Calculated properties

Task: estimate the RPBE result for intergranular diffusion of chlorine along the Σ5(210)[001] symmetrical tilt boundary of bcc molybdenum (remark: the same calculation in r2SCAN missed its lab check; may depend on the cell's width).
Answer: segregation energy from its most stable site in bulk Mo (negative if bound) -2.36 eV